Q: What does LAK on r2SCAN geometries give for an O atom (bonded to 4 In; 3.70 Å from the defect) at an O vacancy (charge +2; the missing O was bonded to 4 In; nearest metals In at 2.2 Å, In at 2.5 Å, In at 2.6 Å, In at 2.6 Å and In at 3.7 Å) in amorphous In-Ga-Zn-O (In:Ga:Zn = 10:1:1) (remark: such values missed their lab check; a learned potential made the glass)?
A: The ¹⁷O QCC (C_Q) is 1.57 MHz.

Q: What does DFT (r2SCAN) give for an O atom (bonded to 1 In, 1 Ga and 1 Zn at 1.80 to 2.07 Å) in amorphous InGaZnO4 of low density (4.75 g/cm³) (defect-free, quenched sample 3) (remark: such values missed their lab check; a learned potential made the glass)?
A: The ¹⁷O QCC (C_Q) is 5.72 MHz and the electric field gradient asymmetry parameter is 0.45.

Q: What does DFT (r2SCAN) give for an O atom (bonded to 3 In and 1 Zn; 2.48 Å from the defect) at interstitial H (charge +1; as a hydroxyl; nearest metals In at 2.5 Å, In at 2.7 Å, In at 2.7 Å, In at 2.7 Å and Zn at 2.7 Å) in amorphous In-Ga-Zn oxide (In:Ga:Zn = 2:2:1) (remark: such values missed their lab check; a learned potential made the glass; includes a lasting rearrangement of the glass)?
A: The ¹⁷O QCC (C_Q) is 1.42 MHz and the electric field gradient asymmetry parameter is 0.54.

Q: What does HSE06 on r2SCAN geometries give for an O atom (bonded to 4 In; 2.75 Å from the defect) at an O vacancy holding one H (charge +1; as H on metal; the missing O was bonded to 3 In and 1 Ga; nearest metals In at 2.1 Å, Ga at 2.2 Å, In at 2.3 Å, In at 2.7 Å and Zn at 3.0 Å) in amorphous In-Ga-Zn-O (In:Ga:Zn = 4:1:1) (remark: such values missed their lab check; a learned potential made the glass)?
A: The ¹⁷O QCC (C_Q) is 3.33 MHz.

Task: estimate the HSE06 on r2SCAN geometries result for an O atom (bonded to 4 Ga; 3.38 Å from the defect) at interstitial H (charge -1; as a hydroxyl; nearest metals Ga at 2.4 Å, Ga at 2.4 Å, Ga at 2.5 Å, Ga at 2.8 Å and Ga at 3.2 Å) in non-crystalline Ga2O3 (remark: such values missed their lab check; a learned potential made the glass; metals trap two of the electrons, and in HSE06 such forms are almost never as stable as charge +1; includes a lasting rearrangement of the glass).
Answer: ¹⁷O QCC (C_Q) -3.07 MHz

Q: What does DFT (r2SCAN) give for an O atom (bonded to 3 Ga; 3.63 Å from the defect) at interstitial H (charge -1; as a hydroxyl; nearest metals Ga at 2.6 Å, Ga at 2.6 Å, Ga at 2.7 Å, Ga at 2.8 Å and Ga at 2.8 Å) in amorphous ternary oxide containing indium and gallium in a mole ratio of 1 to 5 (remark: such values missed their lab check; a learned potential made the glass; metals trap two of the electrons, and in HSE06 such forms are almost never as stable as charge +1; includes a lasting rearrangement of the glass)?
A: The ¹⁷O QCC (C_Q) is 5.46 MHz and the electric field gradient asymmetry parameter is 0.11.

Q: What does LAK on r2SCAN geometries give for an O atom (bonded to 3 In and 1 Ga; to 2 In and 1 Ga without the defect; 3.92 Å from the defect) at an O vacancy (charge +2; the missing O was bonded to 2 In and 1 Ga; nearest metals In at 2.1 Å, In at 2.4 Å, Ga at 2.6 Å, Ga at 3.6 Å and In at 3.7 Å) in amorphous In-Ga oxide (In:Ga = 1:1) (remark: such values missed their lab check; a learned potential made the glass; includes a lasting rearrangement of the glass)?
A: The ¹⁷O QCC (C_Q) is -1.62 MHz.

Task: estimate the DFT (r2SCAN) result for an O atom (bonded to 2 In and 2 Zn; 3.12 Å from the defect) at an O vacancy holding one H (charge +1; as H on metal; the missing O was bonded to 2 In and 1 Zn; nearest metals In at 2.0 Å, Zn at 2.1 Å, In at 2.2 Å, In at 3.1 Å and Zn at 3.7 Å) in amorphous ternary oxide containing indium and zinc in a mole ratio of 1 to 1 (remark: such values missed their lab check; a learned potential made the glass).
Answer: ¹⁷O QCC (C_Q) 1.22 MHz and electric field gradient asymmetry parameter 0.82